Simulation summary

diamond cubic Si in Fd3̄m, #227, Co_{Si} center, charge -2, spin 3/2, about Td symmetry, nucleus: Si with 4 Si at 2.35 to 2.36 Å, 5.94 Å from the atom with the most spin, mean of 12 alike; DD-PBE0 on HSE06 geometries (remark: sensitive to the k-mesh); spin density integrated over the atom's Voronoi cell: 0.018 electrons
3C-CSi, V_{Si} center, 3C polytype, charge +1, spin 1/2, about C2v symmetry, nucleus: Si with 4 C at 1.85 to 1.90 Å, 1.85 Å from the atom with the most spin, mean of 6 alike; DD-PBE0 on HSE06 geometries (remark: a lower, rearranged state exists; the state is in doubt; may be spin-contaminated); spin density integrated over the atom's Voronoi cell: 0.009 electrons